Calculated properties

Calculations on the reaction Ge-S + NH3 → Ge-NH2 + H-S of one molecule with one Ge-S bond in a-GeS2 (at one 2.14 Å bond picked for a low transition state, with the attacked Ge bonded to 3 S, and the leaving S to 2 Ge at an angle of 100° to the bond, before the molecule comes) with r2SCAN+rVV10 (remark: a learned potential made the glass) yield a Bader charge of the attacked Ge of 1.31 e and a Bader charge of the leaving S of -0.66 e.
With r2SCAN+rVV10, we obtain for the reaction Ge-Ge + HF → Ge-F + H-Ge of one molecule with one Ge-Ge bond in a-GeSe (at one 2.5 Å bond picked as typical, with the attacked Ge bonded to 2 Se and 2 Ge, and the leaving Ge to 2 Se and 2 Ge at angles of 92°, 99° and 144° to the bond, in the product) (remark: a learned potential made the glass) a Bader charge of the attacked Ge of 1.05 e, a Bader charge of the leaving Ge of 0.88 e, a Bader charge of the molecule's F of -0.76 e and a Bader charge of the transferred H of -0.30 e.